First-principles data

With harmonic transition-state theory on optB88-vdW//rev-vdW-DF2, we obtain for the formation of Al(N(CH3)2)3* and F* from Al(N(CH3)2)3F* on the Al3Ti(110) slab terminated by Al atoms (remark: the same calculation in rev-vdW-DF2 missed its lab check on barriers) a log10(k_f/s⁻¹) at 200 °C of 7.7, a log10(k_f/s⁻¹) at 300 °C of 8.8, a log10(k_f/s⁻¹) at 400 °C of 9.5 and a log₁₀(k_−1/s⁻¹), reverse step, per site with θ = 1 for each reacting adsorbate, T = 300 °C of 8.3.